In6 S2 Se3 (#166) | r2SCAN+rVV10 | highest phonon frequency 210 cm-1 | mean phonon frequency 108 cm-1 | Debye temperature of the mean phonon frequency 208 K | widest phonon gap 0 cm-1 | zero point energy 20.1 meV/atom | isochoric specific heat at 298 K 0.270 J/(g K)
Cu4 P8 Si1 (#88) | r2SCAN | highest phonon frequency 520 cm-1 | highest longitudinal phonon frequency at gamma 516 cm-1 | mean phonon frequency 265 cm-1 | Debye temperature of the mean phonon frequency 509 K | widest phonon gap 61 cm-1 | zero point energy 49.3 meV/atom
Zn2GeO4 (R-3) | r2SCAN | highest phonon frequency 814 cm-1 | highest longitudinal phonon frequency at gamma 814 cm-1 | mean phonon frequency 365 cm-1 | Debye temperature of the mean phonon frequency 701 K | widest phonon gap 132 cm-1 | zero point energy 68.0 meV/atom
Ba1 Ni1 O2 (#63) | r2SCAN+U | highest phonon frequency 628 cm-1 | highest longitudinal phonon frequency at gamma 628 cm-1 | mean phonon frequency 301 cm-1 | Debye temperature of the mean phonon frequency 576 K | widest phonon gap 0 cm-1 | zero point energy 55.9 meV/atom
Ni1 O6 P2 (#15) | r2SCAN+U | highest phonon frequency 1360 cm-1 | highest longitudinal phonon frequency at gamma 1344 cm-1 | mean phonon frequency 531 cm-1 | Debye temperature of the mean phonon frequency 1018 K | widest phonon gap 106 cm-1 | zero point energy 98.7 meV/atom
LiUO2(PO4)·4H2O (#85) | r2SCAN+rVV10 | highest phonon frequency 3549 cm-1 | highest longitudinal phonon frequency at gamma 3547 cm-1 | mean phonon frequency 908 cm-1 | Debye temperature of the mean phonon frequency 1741 K | widest phonon gap 1627 cm-1 | zero point energy 168.8 meV/atom
Be22 Tc1 (#227) | r2SCAN | highest phonon frequency 919 cm-1 | mean phonon frequency 494 cm-1 | Debye temperature of the mean phonon frequency 948 K | widest phonon gap 0 cm-1 | zero point energy 91.9 meV/atom | isochoric specific heat at 298 K 1.23 J/(g K)
Cl2 I4 Na1 U1 (#5) | r2SCAN+U (remark: may be too low, without LO-TO splitting) | highest phonon frequency 305 cm-1
NbO2 (C2/m) | r2SCAN (remark: may be too low, without LO-TO splitting) | highest phonon frequency 863 cm-1
Cl2 Cs2 H6 O6 Te1 (#14) | r2SCAN | highest phonon frequency 3487 cm-1 | highest longitudinal phonon frequency at gamma 3487 cm-1 | mean phonon frequency 758 cm-1 | Debye temperature of the mean phonon frequency 1454 K | widest phonon gap 2164 cm-1 | zero point energy 140.9 meV/atom
Al1 Cu1 S1 Se1 (#9) | r2SCAN | highest phonon frequency 473 cm-1 | highest longitudinal phonon frequency at gamma 473 cm-1 | mean phonon frequency 219 cm-1 | Debye temperature of the mean phonon frequency 420 K | widest phonon gap 51 cm-1 | zero point energy 40.7 meV/atom
As1 Cd2 P3 Sn2 (#5) | r2SCAN+rVV10 | highest phonon frequency 353 cm-1 | highest longitudinal phonon frequency at gamma 353 cm-1 | mean phonon frequency 186 cm-1 | Debye temperature of the mean phonon frequency 358 K | widest phonon gap 30 cm-1 | zero point energy 34.7 meV/atom
Ge1 O4 Pd1 (#12) | r2SCAN+rVV10 | highest phonon frequency 678 cm-1 | highest longitudinal phonon frequency at gamma 678 cm-1 | mean phonon frequency 432 cm-1 | Debye temperature of the mean phonon frequency 829 K | widest phonon gap 16 cm-1 | zero point energy 80.4 meV/atom
KLaPdO3 (C2/m) | r2SCAN | highest phonon frequency 689 cm-1 | highest longitudinal phonon frequency at gamma 689 cm-1 | mean phonon frequency 256 cm-1 | Debye temperature of the mean phonon frequency 492 K | widest phonon gap 42 cm-1 | zero point energy 47.7 meV/atom
Mo3 Se4 (#148) | r2SCAN (remark: may be too low, without LO-TO splitting) | highest phonon frequency 299 cm-1
K3BS3 (P21/c) | r2SCAN+rVV10 | highest phonon frequency 843 cm-1 | highest longitudinal phonon frequency at gamma 842 cm-1 | mean phonon frequency 229 cm-1 | Debye temperature of the mean phonon frequency 439 K | widest phonon gap 282 cm-1 | zero point energy 42.5 meV/atom
Ca1 O5 Sr4 (#87) | r2SCAN | highest phonon frequency 493 cm-1 | highest longitudinal phonon frequency at gamma 493 cm-1 | mean phonon frequency 233 cm-1 | Debye temperature of the mean phonon frequency 447 K | widest phonon gap 0 cm-1 | zero point energy 43.4 meV/atom
M-YTaO4 | r2SCAN | highest phonon frequency 837 cm-1 | highest longitudinal phonon frequency at gamma 834 cm-1 | mean phonon frequency 367 cm-1 | Debye temperature of the mean phonon frequency 705 K | widest phonon gap 0 cm-1 | zero point energy 68.3 meV/atom
C1 Mn1 O5 (#1) | r2SCAN+U+rVV10 | highest phonon frequency 1571 cm-1 | highest longitudinal phonon frequency at gamma 1571 cm-1
CaCu3O4 (Cmmm) | r2SCAN | highest phonon frequency 645 cm-1 | highest longitudinal phonon frequency at gamma 645 cm-1 | mean phonon frequency 301 cm-1 | Debye temperature of the mean phonon frequency 578 K | widest phonon gap 0 cm-1 | zero point energy 56.1 meV/atom
Cu1 O8 P2 Sr2 (#12) | r2SCAN | highest phonon frequency 1173 cm-1 | highest longitudinal phonon frequency at gamma 1163 cm-1 | mean phonon frequency 442 cm-1 | Debye temperature of the mean phonon frequency 848 K | widest phonon gap 279 cm-1 | zero point energy 82.2 meV/atom
I1 Sb1 Te1 (#12) | r2SCAN+rVV10 | highest phonon frequency 179 cm-1 | highest longitudinal phonon frequency at gamma 179 cm-1 | mean phonon frequency 89 cm-1 | Debye temperature of the mean phonon frequency 171 K | widest phonon gap 0 cm-1 | zero point energy 16.6 meV/atom
10H-ZnS | r2SCAN | highest phonon frequency 342 cm-1 | mean phonon frequency 214 cm-1 | Debye temperature of the mean phonon frequency 411 K | widest phonon gap 64 cm-1 | zero point energy 39.8 meV/atom | isochoric specific heat at 298 K 0.461 J/(g K) [expt.: ZnS (cubic, F-43m): Debye temperature = 330 K]
Te4 Th1 Tl4 (#12) | r2SCAN+rVV10 | highest phonon frequency 151 cm-1 | highest longitudinal phonon frequency at gamma 151 cm-1 | mean phonon frequency 68 cm-1 | Debye temperature of the mean phonon frequency 131 K | widest phonon gap 0 cm-1 | zero point energy 12.7 meV/atom